Calculated properties

MoAs2 (space group C2/m), +4.5% uniaxial strain along [001], other dimensions held by r²SCAN+D3(BJ) => near-Fermi-level density of states (DOS, window half-width ≈ 0.2 eV) 0.269 states/eV per atom, energy relative to the unstrained structure 28.11 meV per atom, tension-positive uniaxial stress 11.56 GPa
trigonal ZrPtSe₂Te₂ (space group P3m1, No. 156) by r²SCAN+D3(BJ) => near-Fermi-level density of states (DOS, window half-width ≈ 0.2 eV) 0.171 states/eV per atom
orthorhombic Mo₅Pt₃ (space group Cmmm, No. 65) by WC => near-Fermi-level density of states (DOS, window half-width ≈ 0.2 eV) 0.749 states/eV per atom
tetragonal Ta₂CoRu₅ (space group I4/mmm, No. 139), at 6 GPa by r2SCAN => near-Fermi-level density of states (DOS, window half-width ≈ 0.2 eV) 1.016 states/eV per atom
1T-PdSe₂, at 4 GPa by rVV10 => near-Fermi-level density of states (DOS, window half-width ≈ 0.2 eV) 0.433 states/eV per atom, avg. Fermi velocity vF 5.701 10⁵ m/s
monoclinic HfAg (space group P2₁/m, No. 11) by HSE06 => near-Fermi-level density of states (DOS, window half-width ≈ 0.2 eV) 0.774 states/eV per atom, avg. Fermi velocity vF 3.079 10⁵ m/s, G_VRH 18.34 GPa, Young's modulus (Voigt–Reuss–Hill average) 52.14 GPa, isotropic Poisson ratio (VRH) 0.421, longitudinal sound speed in the polycrystalline material 3.372 km s⁻¹
Al2PSb (space group C2/m), on the lattice of Ga2PSb by r2SCAN => near-Fermi-level density of states (DOS, window half-width ≈ 0.2 eV) 0.337 states/eV per atom, avg. Fermi velocity vF 9.348 10⁵ m/s
trigonal PtSi₄C₄Sn (space group P3m1, No. 156), +0.5% (112̄0) biaxial strain by HSE06 => near-Fermi-level density of states (DOS, window half-width ≈ 0.2 eV) 0.135 states/eV per atom, energy relative to the unstrained structure 0.900 meV per atom, average in-plane stress (σxx + σyy)/2 (tensile > 0) 2.060 GPa
cubic InGe (space group Fd3̄m, No. 227) by PBEsol+SOC => near-Fermi-level density of states (DOS, window half-width ≈ 0.2 eV) 0.533 states/eV per atom
trigonal VSn₂S₅Se (space group P3m1, No. 156), using the ZrSn₂S₅Se cell parameters by HSE06+D3(BJ) => near-Fermi-level density of states (DOS, window half-width ≈ 0.2 eV) 0.173 states/eV per atom, electron spin polarization in an energy window around EF 98.90 %, largest local magnetic moment (spin contribution) 1.683 μB
trigonal Ta₂HfMoP₄ (space group P3m1, No. 156) by vdW-DF3-opt1 => near-Fermi-level density of states (DOS, window half-width ≈ 0.2 eV) 0.274 states/eV per atom
cubic YPd₇ (space group Fm3̄m, No. 225) by HSE12 => near-Fermi-level density of states (DOS, window half-width ≈ 0.2 eV) 0.583 states/eV per atom
tetragonal Pd₅AuIn₂ (space group I4/mmm, No. 139) by HSE06 (remark: doubtful: the average over energy may be far from the value at the Fermi level itself, and can even change the other way) => near-Fermi-level density of states (DOS, window half-width ≈ 0.2 eV) 0.249 states/eV per atom
hexagonal NbRuSi (space group P6̄m2, No. 187), +1% (101̄0) biaxial strain by BLYP => near-Fermi-level density of states (DOS, window half-width ≈ 0.2 eV) 0.599 states/eV per atom, avg. Fermi velocity vF 4.772 10⁵ m/s, energy relative to the unstrained structure 2.798 meV per atom, average in-plane stress (σxx + σyy)/2 (tensile > 0) 2.830 GPa
hexagonal LaPdAl (space group P6̄m2, No. 187) by HSE06 => near-Fermi-level density of states (DOS, window half-width ≈ 0.2 eV) 0.642 states/eV per atom, avg. Fermi velocity vF 5.407 10⁵ m/s
cubic Mo₃Ru (space group Pm3̄n, No. 223) by r2SCAN => near-Fermi-level density of states (DOS, window half-width ≈ 0.2 eV) 1.087 states/eV per atom
orthorhombic NbMoSi (space group Ima2, No. 46) by TPSS => near-Fermi-level density of states (DOS, window half-width ≈ 0.2 eV) 0.826 states/eV per atom
orthorhombic Ge₇C (space group Amm2, No. 38), -0.8% (001) biaxial strain by HSE06 => near-Fermi-level density of states (DOS, window half-width ≈ 0.2 eV) 0.047 states/eV per atom, energy relative to the unstrained structure 1.248 meV per atom, average in-plane stress (σxx + σyy)/2 (tensile > 0) -1.294 GPa
tetragonal V₂Pd (space group P4/nmm, No. 129), at 4 GPa by LDA => near-Fermi-level density of states (DOS, window half-width ≈ 0.2 eV) 0.837 states/eV per atom
CoPtSi4 (space group R-3m) by HSE06 => near-Fermi-level density of states (DOS, window half-width ≈ 0.2 eV) 0.152 states/eV per atom, G_VRH 54.33 GPa, Young's modulus (Voigt–Reuss–Hill average) 148.4 GPa, stiffness matrix element C11 261.8 GPa, stiffness matrix element C12 130.7 GPa, stiffness matrix element C13 153.6 GPa
trigonal LaZrCo₂Ge₂ (space group P3̄m1, No. 164) by WC => near-Fermi-level density of states (DOS, window half-width ≈ 0.2 eV) 0.642 states/eV per atom
tetragonal CaZr₂Pt₂ (space group I4/mmm, No. 139) by LDA (VWN) => near-Fermi-level density of states (DOS, window half-width ≈ 0.2 eV) 0.531 states/eV per atom
LaIn2HgSi (space group I4mm) by optB86b-vdW => near-Fermi-level density of states (DOS, window half-width ≈ 0.2 eV) 0.471 states/eV per atom
VMoNbS6 (space group Cm), -2% biaxial strain in the (001) plane by r2SCAN => near-Fermi-level density of states (DOS, window half-width ≈ 0.2 eV) 0.226 states/eV per atom
orthorhombic Ta₇W (space group Cmmm, No. 65) by r2SCAN => near-Fermi-level density of states (DOS, window half-width ≈ 0.2 eV) 1.146 states/eV per atom
tetragonal Fe₄Al₃ (space group I4/mmm, No. 139) by r²SCAN+SOC => near-Fermi-level density of states (DOS, window half-width ≈ 0.2 eV) 0.445 states/eV per atom, largest local magnetic moment (spin contribution) 2.603 μB, magnitude of the largest atomic orbital magnetic moment 0.049 μB
rhombohedral CdSn₂As₂ (space group R3̄m, No. 166), shear strain of +1.5% between the [112̄0] and [11̄00] directions by PBEsol => near-Fermi-level density of states (DOS, window half-width ≈ 0.2 eV) 0.283 states/eV per atom, energy relative to the unstrained structure 0.490 meV per atom, shear stress 0.441 GPa
Nb4Co3Ir (space group I4/mmm) by r2SCAN => near-Fermi-level density of states (DOS, window half-width ≈ 0.2 eV) 0.945 states/eV per atom
TiPtZn (space group P-3m1) by PBEsol+SOC => near-Fermi-level density of states (DOS, window half-width ≈ 0.2 eV) 0.396 states/eV per atom
L21 TaCo₂Ga, -2.4% (001) biaxial strain by r2SCAN => near-Fermi-level density of states (DOS, window half-width ≈ 0.2 eV) 0.195 states/eV per atom, avg. Fermi velocity vF 4.875 10⁵ m/s, electron spin polarization in an energy window around EF 99.70 %, largest local magnetic moment (spin contribution) 1.137 μB, energy relative to the unstrained structure 13.79 meV per atom, average in-plane stress (σxx + σyy)/2 (tensile > 0) -6.955 GPa
trigonal V₂Fe (space group P3̄m1, No. 164), at 7.5 GPa by HISS => near-Fermi-level density of states (DOS, window half-width ≈ 0.2 eV) 0.222 states/eV per atom
Hf2Co (space group I4/mcm) by HSE06 => near-Fermi-level density of states (DOS, window half-width ≈ 0.2 eV) 0.710 states/eV per atom